First-principles data

r2SCAN+rVV10 run on RbKGeBr4 (I4mm) finished: average atomic basin volume of rubidium from Bader analysis = 30.2 Å³, average atomic basin volume of potassium from Bader analysis = 24.2 Å³, average atomic basin volume of germanium from Bader analysis = 16.3 Å³, average atomic basin volume of bromine from Bader analysis = 41.3 Å³